r2SCAN meta-GGA run on Cd2HgTe3, (100) film, about 14 Å thick ({11-20} on the underlying hexagonal axes) finished: IP = 5.33 eV
HSEsol run on SrIn₂SnO₆, film with its surfaces parallel to the (112̄0) planes, slab thickness of about 11 Å, indexed in the ordered cell, O atoms nearest the surface replaced with Se finished: IP = 6.95 eV
rVV10 run on (100) Ba₂Cu₂O₃ surface [C2/m], 6.5-Å-thick slab finished: IP = 3.48 eV
MS0 run on Ba2AuSb, (110) film, about 12 Å thick (on the ordered crystal's own axes) finished: IP = 2.98 eV
DFT-LDA run on Ca2In2S5 [P-3m1], sheet, 2 layers finished: IP = 5.67 eV
WC run on (100) Zn₃Sb₂ surface [P1̄], 4.2-Å-thick slab finished: IP = 4.28 eV
r2SCAN meta-GGA run on (110) SrV₂O₆ surface [C2/m], 10.0-Å-thick slab (remark: doubtful: the cells may differ in a second way, such as a distortion that only some of them made, so their differences needn't come from the stated change) finished: IP = 6.69 eV
GGA-PBEsol run on WTi2SiC4 [P3m1], (11-20) surface, 6.5 Å film finished: IP = 4.04 eV
rVV10 run on ZrS₂Br₂ [C2/m], two-dimensional (2D) nanosheet, 2L finished: IP = 6.25 eV
r2SCAN meta-GGA run on (010) Ba₂ZnSn surface [P2₁/m], 12.0-Å-thick slab finished: IP = 2.61 eV
DFT-LDA run on SiP [R-3m], sheet, 3 layers finished: IP = 5.11 eV
r2SCAN meta-GGA run on MoNCl₃ [P1̄], two-dimensional (2D) nanosheet, 1-layer-thick film finished: IP = 8.04 eV
DFT-LDA run on (112̄0) ordered In₀.₅Al₁.₅NAs surface [P3m1], 9.1-Å-thick slab finished: IP = 5.00 eV
r2SCAN meta-GGA run on (010) Cs₂TlAs surface [P2₁/m], 9.9-Å-thick slab finished: IP = 2.33 eV
r2SCAN meta-GGA run on (100) PbBrI surface [Pnma], 8.7-Å-thick slab finished: IP = 6.09 eV
MGGAC run on (100) K₅H₄F surface [Immm], 5.9-Å-thick slab finished: IP = 3.90 eV
vdW-DF3-opt2 run on (101̄0) Cs₃ClBr₂ surface [P3̄m1], 13.0-Å-thick slab finished: IP = 4.98 eV
LDA+SOC run on La2Ti2O7, (110) film, about 12 Å thick (on the ordered crystal's own axes), with S for the outermost O finished: IP = 6.44 eV
WC run on (100) KO₃I surface [P2₁/m], 8.3-Å-thick slab finished: IP = 6.29 eV
r2SCAN meta-GGA run on InGaPSb [Cm], (010) surface, 6.3 Å film finished: IP = 5.16 eV
r²SCAN+rVV10 run on (100) Sc₂V₃O₈ surface [C2/m], 5.0-Å-thick slab finished: IP = 1.38 eV
GGA-PBEsol run on (112̄0) BaVAsO₆ surface [P312], 5.0-Å-thick slab finished: IP = 7.75 eV
WC run on (010) ordered Mg₀.₂Cd₀.₂Zn₀.₆Te surface [Cm], 4.4-Å-thick slab finished: IP = 5.57 eV
HISS run on La₂SeF₂Cl₂ [R3̄m], two-dimensional (2D) nanosheet, 2L finished: IP = 7.72 eV